ferroelectric Pca21-phase Hf0.5Zr0.5O2 with uncompensated V_O (1.56% of O sites), film orientation (001), biaxial strain -2%, one Hf16Zr16O63 SQS, switching path: uniform, via tetragonal
functional: HSE06 on r2SCAN+rVV10 geometries
calculated band-gap energy (at the transition state): 2.32 eV